First-principles data

Q: What does PET-OMAD-S (machine-learned potential) give for the scandium aluminum nitride Sc2AlN3 (space group Immm, no. 71) (+4.5% shear strain between [001] and [100])?
A: The lowest ω_opt(Γ) (< 0 if imaginary) is 123.8 cm⁻¹.

Task: estimate the revPBE result for intermetallic Li2CdPb (space group Fm-3m, no. 225).
Answer: lowest ω_opt(Γ) (< 0 if imaginary) 64.90 cm⁻¹

Task: estimate the PET-OMat-S (machine-learned potential) result for NaAsSe2 (space group R-3m, no. 166).
Answer: lowest ω_opt(Γ) (< 0 if imaginary) 61.61 cm⁻¹

Q: What does GFN1-xTB (tight binding) give for Al4P2AsSb (space group Pmm2, no. 25) (+3% uniaxial strain along [001])?
A: The lowest ω_opt(Γ) (< 0 if imaginary) is 38.89 cm⁻¹.

Q: What does MACE-MPA-0 (machine-learned potential) give for CsCNSe (space group Pnma, no. 62)?
A: The lowest ω_opt(Γ) (< 0 if imaginary) is 20.88 cm⁻¹.

Q: What does DFT (PBE) give for Li2TaNbS6 (space group R3) (+2% biaxial strain in the (0001) plane, other dimensions held)?
A: The lowest ω_opt(Γ) (< 0 if imaginary) is 68.52 cm⁻¹.

Task: estimate the PET-OMat-S (machine-learned potential) result for the copper cadmium lead telluride Cu2CdPbTe4 (space group I-42m, no. 121).
Answer: lowest ω_opt(Γ) (< 0 if imaginary) 39.15 cm⁻¹

Task: estimate the DFT (PBEsol) result for cubic perovskite MgTiO3 (at 8 GPa).
Answer: lowest ω_opt(Γ) (< 0 if imaginary) -248.5 cm⁻¹

Task: estimate the DFT (PBEsol) result for the hafnium zirconium oxide HfZr3O8 (space group I-42m, no. 121) (at 12 GPa).
Answer: lowest ω_opt(Γ) (< 0 if imaginary) 123.0 cm⁻¹

Task: estimate the PET-OMAD-S (machine-learned potential) result for the hafnium zirconium aluminum nitride HfZr3AlN3 (space group P-6m2, no. 187).
Answer: lowest ω_opt(Γ) (< 0 if imaginary) 41.58 cm⁻¹

Q: What does PET-OMat-S (machine-learned potential) give for GeScInSe4 (space group I-4m2)?
A: The lowest ω_opt(Γ) (< 0 if imaginary) is -67.44 cm⁻¹.

Task: estimate the MACE-MPA-0 (machine-learned potential) result for intermetallic Nb3MoRu5Co3 (space group Pmm2, no. 25).
Answer: lowest ω_opt(Γ) (< 0 if imaginary) 39.98 cm⁻¹

Q: What does SevenNet-0 (machine-learned potential) give for intermetallic MnFePtNi5 (space group Immm, no. 71)?
A: The lowest ω_opt(Γ) (< 0 if imaginary) is 55.83 cm⁻¹.

Task: estimate the PET-OMat-S (machine-learned potential) result for hcp Ni (space group P63/mmc, no. 194) (+1.5% biaxial strain in the (0001) plane).
Answer: lowest ω_opt(Γ) (< 0 if imaginary) 134.3 cm⁻¹

Task: estimate the DFT (PBEsol) result for B20 RuSi.
Answer: lowest ω_opt(Γ) (< 0 if imaginary) 162.6 cm⁻¹

Task: estimate the optB88-vdW result for Mg5S2Se2Te (space group I-4m2).
Answer: lowest ω_opt(Γ) (< 0 if imaginary) 48.66 cm⁻¹